compound & space group & case & functional & remark & result \\
\hline
SiMe3Cl adsorbed on hydroxylated MgO(111), with 13.1 bridging OH per nm² & - & coverage 1.09 per nm², intact & rev-vdW-DF2//r²SCAN+rVV10 & not checked against measurements & E$_{ad}$ (negative values indicate attraction to the surface) -0.39 eV \\
α-aluminum oxide & R$\bar{3}$c & substitutional Ga on the Al site paired with substitutional Zr on the Al site, charge 0, spin 1/2, about C1 symmetry, nucleus: Al with 6 O at 1.84 to 2.01 Å, 3.5 Å from the atom with the most spin & HSE06 & this charge is never the stable one; the isotropic part lacks core polarization & principal ²⁷Al hyperfine coupling of smallest magnitude 22.6 MHz; intermediate-magnitude principal component of A(²⁷Al) 22.9 MHz; ²⁷Al principal hyperfine constant A$_{ii}$ (largest in magnitude) 26.9 MHz \\